Computed values

At the transition-state theory on PBEsol with r2SCAN+rVV10's prefactor level, Ru_1 on Cu(100) (remark: the same calculation in r2SCAN+rVV10 missed its lab check on barriers; the prefactor is assumed, and may be tenfold off) shows a rate constant kex(25 °C) per path for exchange with a surface atom of 5.0 s⁻¹, a rate constant kex(100 °C) per path for exchange with a surface atom of 1200 s⁻¹, a rate constant kex(250 °C) per path for exchange with a surface atom of 640000 s⁻¹ and a rate constant kex(400 °C) per path for exchange with a surface atom of 2.1e+07 s⁻¹. According to transition-state theory on PBEsol with r2SCAN+rVV10's prefactor, an isolated Ru adatom on Ta(110) with 25% In in the top layer (remark: not checked against measurements; the added element's arrangement is assumed; the prefactor is assumed, and may be tenfold off) has a rate constant kex(25 °C) per path for exchange with a surface atom of 3.3e-13 s⁻¹, a rate constant kex(100 °C) per path for exchange with a surface atom of 3.4e-08 s⁻¹, a rate constant kex(250 °C) per path for exchange with a surface atom of 0.018 s⁻¹ and a rate constant kex(400 °C) per path for exchange with a surface atom of 26 s⁻¹. According to transition-state theory on PBEsol with r2SCAN+rVV10's prefactor, Au_1 on Al(111) (remark: the same calculation in r2SCAN+rVV10 missed its lab check on barriers; the prefactor is assumed, and may be tenfold off) has a rate constant kex(25 °C) per path for exchange with a surface atom of 740 s⁻¹, a rate constant kex(100 °C) per path for exchange with a surface atom of 54000 s⁻¹, a rate constant kex(250 °C) per path for exchange with a surface atom of 7.3e+06 s⁻¹ and a rate constant kex(400 °C) per path for exchange with a surface atom of 1.1e+08 s⁻¹. At the transition-state theory on RPBE with r2SCAN+rVV10's prefactor level, an isolated Mo adatom on W(110) with 25% Sn in the top layer (remark: not checked against measurements; the added element's arrangement is assumed; the prefactor is assumed, and may be tenfold off) shows a rate constant kex(25 °C) per path for exchange with a surface atom of 3.2e-19 s⁻¹, a rate constant kex(100 °C) per path for exchange with a surface atom of 5.6e-13 s⁻¹, a rate constant kex(250 °C) per path for exchange with a surface atom of 7.5e-06 s⁻¹ and a rate constant kex(400 °C) per path for exchange with a surface atom of 0.067 s⁻¹. At the transition-state theory on PBEsol with r2SCAN+rVV10's prefactor level, one Mo adatom on Mo(110) with substitutional Ni at x = 0.25 in the first atomic layer (remark: not checked against measurements; the added element's arrangement is assumed; the prefactor is assumed, and may be tenfold off) shows a rate constant kex(25 °C) per path for exchange with a surface atom of 1.1e-06 s⁻¹, a rate constant kex(100 °C) per path for exchange with a surface atom of 0.0056 s⁻¹, a rate constant kex(250 °C) per path for exchange with a surface atom of 93 s⁻¹ and a rate constant kex(400 °C) per path for exchange with a surface atom of 20000 s⁻¹.